Formula & System & Theory & Remark & Smallest-magnitude principal value of the ¹⁷⁷Hf hyperfine tensor [MHz] & ¹⁷⁷Hf A-tensor eigenvalue of intermediate magnitude [MHz] & Largest-magnitude principal value of the ¹⁷⁷Hf hyperfine tensor [MHz] \\
\hline
baddeleyite-type hafnium oxide & substitutional Nb on the Hf site adjacent to substitutional Sr on the Hf site (Nb_Hf–Sr_Hf), charge 0, spin 1/2, about C1 symmetry, nucleus: Hf with 7 O at 2.03 to 2.22 Å, 3.08 Å from the atom with the most spin & HSE06 hybrid DFT & this charge is never the stable one; the isotropic part lacks core polarization & -6.64 & -6.75 & -7.69 \\